DFT results

* LaV3O9 in C2221: r²SCAN mean Bader atomic volume of lanthanum 18.8 Å^3, mean Bader atomic volume of vanadium 7.7 Å^3, mean Bader atomic volume of oxygen 17.9 Å^3
* LaNiRhGe2 in I-4m2: r²SCAN mean Bader atomic volume of lanthanum 21.1 Å^3, mean Bader atomic volume of nickel 14.2 Å^3, mean Bader atomic volume of rhodium 19.2 Å^3, mean Bader atomic volume of germanium 18.2 Å^3
* Ba2SrCaO4 in P2/m: r²SCAN mean Bader atomic volume of barium 23.5 Å^3, mean Bader atomic volume of strontium 17.0 Å^3, mean Bader atomic volume of calcium 13.1 Å^3, mean Bader atomic volume of oxygen 17.2 Å^3
* VPd12Cu3 in P4/mmm: r²SCAN mean Bader atomic volume of vanadium 9.8 Å^3, mean Bader atomic volume of palladium 15.3 Å^3, mean Bader atomic volume of copper 11.2 Å^3
* MnTiO3 in Pnma: r2SCAN+U mean Bader atomic volume of manganese 9.8 Å^3, mean Bader atomic volume of titanium 6.7 Å^3, mean Bader atomic volume of oxygen 11.8 Å^3
* Ti2Pd2Au3 in C2/m: r²SCAN mean Bader atomic volume of titanium 9.8 Å^3, mean Bader atomic volume of palladium 16.6 Å^3, mean Bader atomic volume of gold 19.7 Å^3
* ScNiAs2 in P4/nmm: r²SCAN mean Bader atomic volume of scandium 11.0 Å^3, mean Bader atomic volume of nickel 12.1 Å^3, mean Bader atomic volume of arsenic 21.2 Å^3
* Al2S3 in Fddd: r²SCAN mean Bader atomic volume of aluminum 4.7 Å^3, mean Bader atomic volume of sulfur 26.7 Å^3
* Tl3CeI7 in Cm: r2SCAN+rVV10 mean Bader atomic volume of thallium 33.2 Å^3, mean Bader atomic volume of cerium 20.8 Å^3, mean Bader atomic volume of iodine 46.7 Å^3
* Nb3O7F in Pnma: r²SCAN mean Bader atomic volume of niobium 9.4 Å^3, mean Bader atomic volume of oxygen 15.6 Å^3, mean Bader atomic volume of fluorine 16.4 Å^3
* BaGa4Se7 in Pmn21: r2SCAN+rVV10 mean Bader atomic volume of barium 29.8 Å^3, mean Bader atomic volume of gallium 14.1 Å^3, mean Bader atomic volume of selenium 32.2 Å^3
* Y7Au3 in P63mc: r²SCAN mean Bader atomic volume of yttrium 22.7 Å^3, mean Bader atomic volume of gold 41.1 Å^3
* NbW3Be8 in P3m1: r²SCAN mean Bader atomic volume of niobium 14.2 Å^3, mean Bader atomic volume of tungsten 21.9 Å^3, mean Bader atomic volume of beryllium 6.0 Å^3
* Zr2Tc in Cmcm: r²SCAN mean Bader atomic volume of zirconium 17.1 Å^3, mean Bader atomic volume of technetium 24.5 Å^3
* VPd4Au in Pmmm: r²SCAN mean Bader atomic volume of vanadium 10.4 Å^3, mean Bader atomic volume of palladium 15.7 Å^3, mean Bader atomic volume of gold 17.2 Å^3
* Ca2AuZn6 in P-3m1: r²SCAN mean Bader atomic volume of calcium 14.0 Å^3, mean Bader atomic volume of gold 28.1 Å^3, mean Bader atomic volume of zinc 18.2 Å^3